transition-state theory on RPBE gives a single W atom adsorbed on Fe(100) (remark: the same calculation in r2SCAN+rVV10 missed its lab check on barriers) a site-to-site jump frequency per path along the easiest direction at 25 °C of 160000 s⁻¹, a site-to-site jump frequency per path along the easiest direction at 100 °C of 4e+06 s⁻¹, a site-to-site jump frequency per path along the easiest direction at 250 °C of 1.5e+08 s⁻¹ and a site-to-site jump frequency per path along the easiest direction at 400 °C of 1.1e+09 s⁻¹. RPBE ΔSCF on r2SCAN+rVV10 geometries predicts that a C atom (in C5H7O2; bonded to O and 2 C; one of 2 alike) of the adsorbed product of the step Cu(acac)2 → Cu(acac)* + acac* on clean (111) surface of aluminum (coverage 0.91 per nm²) (remark: not checked against measurements; the product may have lower forms) has a C 1s BE shift from C with 4 bonded H neighbors in CH4 vapor (WF of the adsorbate-free surface added) of -1.29 eV. r2SCAN+rVV10 gives the reaction Ge-Se + HCl → Ge-Cl + H-Se of one molecule with one Ge-Se bond in GeSe in non-crystalline form (at one 2.43 Å bond picked as typical, with the attacked Ge bonded to 2 Se and 1 Ge, and the leaving Se to 2 Ge at an angle of 104° to the bond, before the molecule comes) (remark: a learned potential made the glass) a net atomic charge on the attacked Ge (Bader) of 0.55 e and a q_Bader(leaving Se) of -0.69 e. r2SCAN+rVV10 on r2SCAN geometries predicts that one impact of a neutral 50 eV Ar atom on H-saturated Si(111) (one H per top Si) after 7.8 nm⁻² of exchange, F replacing H (incident along the normal, aimed at a point 0.1 Å from the highest Si atom, on a line that passes 0.10 Å from F 1.6 Å above the top and 0.10 Å from Si at the top, slab at 0 K, at the moment of the greatest force on the projectile) (remark: not checked against measurements; one trajectory, not a mean) has an E_pot − E_pot(slab at rest, projectile at ∞) of 23.06 eV. PBEsol gives the C-C pair (C_S–C_S) in 2H-molybdenum(IV) sulfide (P63/mmc) (2H polytype, at the measured lattice, charge -1, D3h symmetry, local vibrational mode: the highest of 5, shared by the defect's C and C) a harmonic vibrational wavenumber of 721 1/cm. rev-vdW-DF2 gives 5-atom magnesium nucleus on α-cristobalite SiO2(101) bearing 4.9 single (non-geminal) silanols per nm² (unreacted with the surface) (remark: the same calculation in r2SCAN+rVV10 missed its lab check; may include a change of the surface itself) an E_upright/heaped − E_flat of -0.57 eV. HSE06 ΔSCF on r2SCAN+rVV10 geometries gives a surface Zr atom (bonded to 8 O; 1.9 Å below the adsorbate-free surface's top heavy atom) beside intact adsorbed BCl3 on hydroxylated monoclinic ZrO2(-111), with 4.5 bridging OH per nm² (coverage 0.75 per nm²) (remark: its lab check passed, but had no case like this; a bond of the surface opens; less sure for a transition metal in a compound) a zirconium 3d5/2 core-electron binding energy shift (ΔCEBE) from the same level in the substrate of 0.21 eV. DD-PBE0 on HSE06 geometries predicts that the Ti-C pair (Ti_Si–C_i) in 4H-carborundum (4H polytype, charge -1, spin 1/2, on the quasi-cubic site of Si, about Cs symmetry, nucleus: Si with 4 C at 1.84 to 1.91 Å, 4.39 Å from the atom with the most spin, mean of 2 alike) has an integrated spin magnetization in the atom's Voronoi volume of 0.007 electrons. PBEsol with a finer k-mesh on r2SCAN+rVV10 geometries predicts that a wurtzite-structured Zn0.67Mg0.33O(0001) thin film with hafnium (0001) top and bottom electrodes shorted together (8 cation planes thick, ordered alloy with zigzag chains of the rarer cation, hcp Hf strained to fit the film, single domain) (remark: the same calculation in r2SCAN+rVV10 missed its lab check; an interface reacted; a band edge is near the Fermi level in r2SCAN+rVV10, so carriers may spill into the film; includes any change in the interface's bonding) has a change in electron Schottky barrier height on polarization reversal (P away from minus toward the electrode) of -0.07 eV. LDA predicts that P21/c ZrO2 with 12.5% of the cations replaced by Sc, charge-balanced by O vacancies at 3.12% site concentration (clamped to the polar phase's (111) plane at +2% biaxial strain, in its own lowest orientation, one quasi-random Zr28Sc4O62 cell) (remark: not checked against measurements) has a one third of the trace of the static dielectric tensor at fixed strain of 20.3, a zero-frequency out-of-plane permittivity, strain-clamped, with long axis roughly 55° and twofold axis roughly 55° from the film normal and the normal in the obtuse monoclinic angle of 21.2, an average high-frequency dielectric constant ε_∞ of 5.35, a lowest eigenvalue of the clamped static dielectric tensor of 18.1, an intermediate principal value of the clamped static dielectric tensor of 21.3 and a largest principal low-frequency dielectric constant, clamped (fixed strain) of 21.6. r2SCAN molecular dynamics predicts that the recoil ejection of Hf from the surface of hydroxylated m-HfO2 (001) with bridging OH at 7.6 per nm² (kick along the outward normal to the Hf atom, which has 6 Hf-O bonds to the surface and lies 1.70 Å below the highest atom, 1.06 nm² cell at 0 K, one trajectory after a recoil of 12.63 eV, the departing fragment being the kicked atoms with any ligands that hung on them, less any that have broken away) (remark: may be off, as the trajectory didn't conserve energy well) has a force pulling the departing fragment back at t = 14.8 fs of 6.72 eV/Å, a force pulling the departing fragment back at t = 31.3 fs of 4.69 eV/Å, a force pulling the departing fragment back at t = 50.8 fs of 3.72 eV/Å, a force pulling the departing fragment back at t = 73.3 fs of 3.92 eV/Å, a force pulling the departing fragment back at t = 103.3 fs of 1.27 eV/Å and a force pulling the departing fragment back at t = 145.3 fs of -0.71 eV/Å. LAK ΔSCF on r2SCAN geometries gives an In atom (neighbours O at 2.07, 2.11, 2.30, 2.30 and 2.55 Å; H at 1.76 Å; nearest metal In at 3.03 Å; 1.76 Å from the defect) at an O vacancy holding one H (charge -1; as H on metal; the missing O was bonded to 2 In and 1 Ga; nearest metals In at 1.6 Å, Ga at 1.8 Å, In at 2.2 Å, In at 3.5 Å and In at 3.5 Å) in amorphous InGaO_x (In/Ga = 2/1) (remark: not checked against measurements; a learned potential made the glass; it may ionize in a larger cell; metals trap two of the electrons, and in HSE06 such forms are almost never as stable as charge +1; without the cell's charged background, about 0.2 eV higher per unit of positive charge) an In 3d binding energy relative to the average for indium in the defect-free film of -0.07 eV. r2SCAN gives a Ta atom (bonded to 5 O at 1.94 to 2.23 Å and 1 N at 2.01 Å; 2.1 Å into the amorphous Ta2O5 from the electrode's outer plane) in a stack of TiN(001)/amorphous Ta2O5/TiN(001) (remark: one small model of the interface) a ground-state atoms-in-molecules (AIM) charge on Ta of 2.77 e and a number of screening electrons drawn onto the core-hole atom in states within roughly 1 eV of the Fermi energy of 0.66. ωB97M(2) with measured sublimation enthalpies and rev-vdW-DF2's formation energy of the solid predicts that the reaction 7 AlH3(N(CH3)3)(g) + 4 Ti(CH3)Cl3(g) → Al3Ti(s) + 3 TiCl4(g) + 4 AlH2(CH3)(g) + 7 N(CH3)3(g) + 13/2 H2(g) (remark: the same calculation in ωB97M-V missed its lab check) has a Δ_rH(298 K) of 2.49 eV. PBEsol gives P diffusion along the [1-210] symmetric tilt boundary with a (10-13) boundary plane in hcp Ru (remark: the same calculation in r2SCAN missed its lab check) a segregation energy relative to the most stable site in bulk Ru (negative = favourable) of -1.08 eV. optB88-vdW//rev-vdW-DF2 gives HCHO(ads) → HCO(ads) + H(ads) on Mo(110) at an O precoverage of 10.7 nm⁻² (1.12 nm² cell) (remark: the same calculation in rev-vdW-DF2 missed its lab check on clean surfaces' barriers; the layer rearranges into a lower form than its reference; the layer has a lower arrangement that the search missed) a transition-state energy relative to the separately adsorbed products of 0.96 eV. harmonic transition-state theory on rev-vdW-DF2 predicts that H loss from Co(CH2CHCH2)(CO)3* to give Co(CH2CHCH)(CO)3* and H* on the Si-terminated (111) facet of CoSi2 already carrying 8.1 Cl adatoms per nm² (1.49 nm² cell) (remark: this method missed its lab check on clean surfaces' barriers; the barrier may be too high, as the path starts above the reactants' lowest state; the layer rearranges into a higher form than its reference, and a lower one may exist; may be too fast, as any rise to the separated fragments isn't counted) has a log₁₀ of the reaction probability per gas-surface collision at 300 °C, without blocking by the layer of -18.1. PBE0-D4//rev-vdW-DF2 gives solid Mn(C5H5)(C3H4)(CO)2 (C3H4 has SMILES C=C=C) (molecular crystal, space group P21/c, 8 formula units per primitive cell) (remark: the same calculation in rev-vdW-DF2 missed its lab check on differences between like compounds) an E_sub (no ZPE or thermal corrections) of 79.8 kJ/mol, an enthalpy of sublimation at 298 K, estimated as the static sublimation energy minus 2RT of 74.9 kJ/mol and a D4 dispersion contribution to the static sublimation energy of 82.4 kJ/mol. HISS predicts that an N dangling bond + H, backed by two Si, near the interface of Si3N4 on polar GaN faces (5.4 Å into the amorphous Si3N4 from interface 1, the Ga face, (0001), of GaN against Si3N4) (remark: one site in one model; a lower structure may be missing; a form with H as a separate proton is probably lower; not checked against measurements) has a H binding energy at fixed charge state q = 0 (free-atom reference, positive = bound) of 4.90 eV and a H BE w.r.t. isolated atom (Fermi level at GaN VB maximum, positive = bound) of 2.99 eV. LAK on r2SCAN geometries predicts that an O atom (bonded to 2 In and 1 Ga; 3.43 Å from the defect) at interstitial H (charge -1; as a hydroxyl; nearest metals Ga at 2.3 Å, Ga at 2.3 Å, Ga at 2.7 Å, In at 2.8 Å and In at 2.9 Å) in amorphous oxide with a metal composition of In:Ga:Zn = 2:3:1 (remark: such values missed their lab check; a learned potential made the glass; metals trap two of the electrons, and in HSE06 such forms are almost never as stable as charge +1) has a C_Q (e²qQ/h) of ¹⁷O of 4.96 MHz. r2SCAN predicts that the Sc-H pair (Sc_Mg–H_i) in MgO (magnesia) (in its lowest form at each charge) (remark: not checked against measurements) has an elastic dipole P at charge 0, with P_ij = P δ_ij (positive for expansion of the host) of 11.7 eV. HSEsol gives the In-In pair (In_Sn–In_Sn) in tetragonal rutile stannic oxide (in its lowest form at each charge) (remark: the supercell may bias an open shell's anisotropy; not checked against measurements) a min eig(P_ij), elastic dipole tensor, q = -1, E_F − E_VBM = 0 (positive for expansion) of 8.0 eV, an intermediate principal value of the elastic dipole tensor (positive = expansive) for charge state -1, Fermi level at the VBM of 14.8 eV and a largest eigenvalue of the defect force-dipole tensor at charge -1, with the Fermi level at the valence band edge (positive when the defect expands the lattice) of 17.0 eV. r2SCAN with HSE06 band edges gives As at the Se position in cubic ordered Mg0.125Zn0.875Se (F-43m) (an ordered alloy, on the 16e site with 4 Zn neighbours at a mean 2.47 Å) (remark: this method missed its lab check) a q_max (stable charge states) of 1 e and a minimum stable charge state of -1 e. PBEsol predicts that intergranular diffusion of Ir along the Σ5 (210)[001] symmetrical tilt boundary in fcc Rh (remark: the same calculation in r2SCAN missed its lab check) has a Q = E_f + E_m along [001] (E_f = 0 if no defect must form) of 2.38 eV and a Q = E_f + E_m along [1-20] (E_f = 0 if no defect must form) of 2.70 eV. optB86b-vdW on r2SCAN geometries gives V_Ti-mediated Hf_Ti diffusion in tetragonal Ti2CN (I41/amd) (an ordered alloy) (remark: not checked against measurements) an impurity–vacancy binding energy (positive if attractive) of 0.14 eV. r2SCAN gives a regular O atom (as a self-trapping site) near the interface of amorphous HfO2 on amorphous InGaZn4O7 (2.3 Å into the amorphous InGaZn4O7 from interface 2, at a site bonded to 1 Ga + 1 In + 1 Zn, Fermi level at the VBM of amorphous InGaZn4O7) (remark: one site in one model; not checked against measurements) a formation energy from the neutral site as built, charge +1 of -0.20 eV and a formation energy from the neutral site as built, charge 0 of 0.00 eV. TASK on r2SCAN geometries predicts that Cd-doped AlAs (F-43m, 3.4×10²⁰ cm⁻³, 1.56% of Al sites substituted) (periodic array of neutral dopants, at the undoped r2SCAN lattice, no spin-orbit coupling) (remark: not checked against measurements; its carriers are neither clearly free nor bound; the valence band edge is ill-defined) has a doping-induced shift of the lowest sublevel of the split valence band edge of -0.201 eV, a spectral weight of the lowest sublevel of the split valence band edge of 28 %, an energy of the second-lowest VBM-derived level in the doped crystal relative to the undoped VBM of 0.127 eV and a spectral weight of the second-lowest VBM-derived level of 70 %. r2SCAN gives an O atom (bonded to 2 In and 1 Ga; 2.51 Å from the defect) at interstitial H (charge -1; as H on metal; nearest metals In at 2.0 Å, In at 2.1 Å, In at 2.1 Å, In at 2.4 Å and In at 4.0 Å) in amorphous InGaO_x (In/Ga = 3/1) (remark: not checked against measurements; a learned potential made the glass; usually not the lowest form at this charge; without the cell's charged background, about 0.2 eV higher per unit of positive charge; with the core hole its sign may differ) an initial-state O 1s core-level shift (CLS) from the mean O binding energy in the defect-free film of -0.35 eV and an O 1s BE shift (initial state only, same atom, defective minus pristine) of -0.22 eV. r2SCAN+rVV10 predicts that the etch step (*Ge)GeH2F + H2O(g) → *GeH + GeH2F(OH)(g) (H2O breaking the last Ge-Ge back bond) on H-covered Ge(111) with one adatom bound to each topmost Ge (1.25 nm² cell) (remark: not checked against measurements) has an adsorption energy E_ads before reaction (negative = exothermic) of -0.36 eV, a net energy change from isolated reactants to isolated products of 0.27 eV, a final-state energy relative to the separated reactants (products still adsorbed) of 0.10 eV and a desorption energy of the gas-phase product of 0.17 eV. harmonic transition-state theory on RPBE//rev-vdW-DF2 gives the elementary step AlH(CH3)Cl* → Al(CH3)Cl* + H* on the Al/Cu-terminated θ-CuAl2(101) surface a log10 of the forward rate constant in s⁻¹ at 200 °C of 12.5, a log10 of the forward rate constant in s⁻¹ at 300 °C of 12.8, a log10 of the forward rate constant in s⁻¹ at 400 °C of 12.9, a base-10 logarithm of the per-site reverse rate constant in s⁻¹ at 300 °C and unit coverages of 10.6 and a log10 of the reactive sticking coefficient at 300 °C of 0.0. HSE06 ΔSCF gives a Si atom (bonded to 1 F at 1.60 Å and 3 Si at 2.34 to 2.36 Å; bonded to the added F; 0.8 Å into the Si0.75Ge0.25 from the interface) at a Si dangling bond (backed by three Si, a centre of the Pb family) with added F (charge 0; 0.1 Å into the Si0.75Ge0.25 from the interface) in a stack of SiO2 on Si0.75Ge0.25(110) strained to Si (remark: atoms' shifts narrowly missed their lab check; one small model of the interface; the frozen core made Si's shifts 12% too large in test molecules) a ΔE_B(Si 2p) with respect to the mean E_B inside the Si0.75Ge0.25 without the defect of 0.85 eV. r2SCAN + T-matrix and Boltzmann transport gives Si at the Al position in AlSb (aluminium antimonide) (charge -1, Si relaxed off the site, like an interstitial beside a vacancy, no free-carrier scattering, 1e20 defects/cm³) (remark: this method missed its lab check on dopants that give free carriers) a lattice thermal conductivity at 300 K with defect scattering from the mass difference only of 62.7 W/m-K.